ωB97M-V//ωB97X-D3(BJ) gives gaseous TiMe3 (name: trimethyltitanium) (remark: a ground state's spin is unsure) a Ti 3d share of the extra electron's orbital in the relaxed anion of 94 % and a root-mean-square radius of the extra electron's orbital in the relaxed anion of 1.1 Å.

ωB97M-V//ωB97X-D3(BJ) predicts that gaseous Ti(C5Me5)(OMe)2 (name: dimethoxo(pentamethylcyclopentadienyl)titanium) (remark: a ground state's spin is unsure; more diffuse functions might bind the anion more; the ion is at best metastable) has a Ti 3d share of the extra electron's orbital in the relaxed anion of 72 %, a Ti 4s share of the extra electron's orbital in the relaxed anion of 16 %, a C 2p share of the extra electron's orbital in the relaxed anion of 6 % and a root-mean-square radius of the extra electron's orbital in the relaxed anion of 1.8 Å.

ωB97M-V//ωB97X-D3(BJ) gives gaseous TiCl3(NC4H8) (name: trichloro(pyrrolidino)titanium) a Ti 3d share of the extra electron's orbital in the relaxed anion of 79 %, a Cl 3p share of the extra electron's orbital in the relaxed anion of 12 %, a share of the extra electron's orbital in the relaxed anion that lies outside the free atoms' occupied shells of 8 % and a root-mean-square radius of the extra electron's orbital in the relaxed anion of 1.3 Å.

ωB97M-V//ωB97X-D3(BJ) gives gaseous Ti(vinyl)4 (name: tetravinyltitanium) a Ti 3d share of the extra electron's orbital in the relaxed anion of 82 %, a C 2p share of the extra electron's orbital in the relaxed anion of 15 % and a root-mean-square radius of the extra electron's orbital in the relaxed anion of 1.6 Å.

ωB97M-V//ωB97X-D3(BJ) predicts that gaseous Ti(MeCp)F3 (name: trifluoro(methylcyclopentadienyl)titanium) has a Ti 3d share of the extra electron's orbital in the relaxed anion of 76 %, a F 2p share of the extra electron's orbital in the relaxed anion of 10 %, a C 2p share of the extra electron's orbital in the relaxed anion of 4 %, a share of the extra electron's orbital in the relaxed anion that lies outside the free atoms' occupied shells of 9 % and a root-mean-square radius of the extra electron's orbital in the relaxed anion of 1.2 Å.